Calculated properties

Calculations on HfCl4 adsorbed on bare TiN(111), ending in Ti (coverage 1.08 per nm², reacted: split into HfCl3 (on Ti) and Cl (on Ti), 1 Hf-Cl bond opened) with r²SCAN+rVV10 (remark: this method missed its lab check; the slab's magnetism is unchecked; the slab's magnetism is probably much exaggerated; other products may be lower) yield a reactive adsorption energy relative to the gas-phase molecule (negative = exothermic) of -4.28 eV.
Calculations on XeF2 adsorbed on fluorinated monoclinic HfO2(001), with 7.6 bridging F per nm² (coverage 0.95 per nm², reacted: split into Xe (unbound) and 2 × F (on Hf), 2 Xe-F bonds opened) with HSE06-D3//r²SCAN+rVV10 (remark: not checked against measurements; one of several forms of this termination; the surface is metastable, as it has a lower form; other products may be lower) yield a reactive adsorption energy relative to the gas-phase molecule (negative = exothermic) of -1.37 eV.